DFT results

V2CrFeLiCsO9 (space group P21/m, monoclinic) | r²SCAN | heat of formation -2.37 eV/atom
SnAl2ZnO6 (space group Cm, monoclinic), no spin | r2SCAN+rVV10 | heat of formation -2.57 eV/atom
InYBa3Sb4 (space group P212121, orthorhombic) | HSE | heat of formation -1.06 eV/atom
ZrNi2O5 (space group P21/c, monoclinic) | r2SCAN+U | heat of formation -1.97 eV/atom
AlCoNb (space group Imma, orthorhombic) | r²SCAN | heat of formation -0.37 eV/atom
Fe6H (space group C2/m, monoclinic) | r²SCAN | heat of formation 0.01 eV/atom
InMn6Nb2Ti4 (space group R-3m, rhombohedral) | r²SCAN | heat of formation -0.06 eV/atom
MgBaTe2 (space group Fdd2, orthorhombic) | HSE | heat of formation -1.47 eV/atom
ReMo3O12 (space group P21, monoclinic), no spin | r2SCAN+U | heat of formation -1.88 eV/atom
SiB10P10 (space group I41md, tetragonal) | r²SCAN | heat of formation -0.43 eV/atom
HfGeS (space group P4/nmm, tetragonal) | r²SCAN | heat of formation -1.18 eV/atom
Sc3Se5 (space group P-1, triclinic) | r2SCAN+rVV10 | heat of formation -1.81 eV/atom
CrP2N5 (space group Pbam, orthorhombic) | r2SCAN+rVV10 | heat of formation -0.39 eV/atom
ScCrF5 (space group C2/m) | r2SCAN+U | heat of formation -3.57 eV/atom
Ti4Mn3Li8O15 (space group Cm, monoclinic) | r2SCAN+U | heat of formation -2.65 eV/atom
Hf2BaO5 (space group Fddd, orthorhombic) | r²SCAN | heat of formation -3.63 eV/atom
WSc2Te5 (space group P1, triclinic) | r2SCAN+rVV10 | heat of formation -0.92 eV/atom
Sn2SbO6 (space group P42/mnm) | r2SCAN+rVV10 | heat of formation -1.72 eV/atom
FeZn2CuO4 (space group P-3m1, trigonal) | r²SCAN | heat of formation -1.39 eV/atom
AgBi2SbO6 (space group Pc) | r2SCAN+rVV10 | heat of formation -1.25 eV/atom
Ti8C2N3 (space group C2/m, monoclinic) | r²SCAN | heat of formation -1.32 eV/atom
Sn4As2Se (space group Cmcm, orthorhombic) | r2SCAN+rVV10 | heat of formation -0.16 eV/atom
Ga2PtCaO5 (space group P1, triclinic) | r²SCAN | heat of formation -1.91 eV/atom
IrCrSi2 (space group P21/c, monoclinic) | r²SCAN | heat of formation -0.48 eV/atom
InAgY (space group Imm2, orthorhombic), no spin | r²SCAN | heat of formation -0.51 eV/atom
PbMg2O4 (space group Pmma) | r²SCAN | heat of formation -2.10 eV/atom
Tc6Ti2Mn3Cu3Ca2O24 (space group P2, monoclinic) | r2SCAN+U | heat of formation -2.06 eV/atom
RuPoBr6 (space group R3, rhombohedral) | r2SCAN+rVV10 | heat of formation -0.42 eV/atom
Pt5Sr3Ba (space group Cmc21, orthorhombic) | r²SCAN | heat of formation -0.90 eV/atom
ZnY2Se4 spinel | r2SCAN+rVV10 | heat of formation -1.75 eV/atom
GeVO4 (space group P-421m, tetragonal) | r2SCAN+U | heat of formation -2.19 eV/atom
W3Mn3C (space group Fd-3m) | r²SCAN | heat of formation 0.01 eV/atom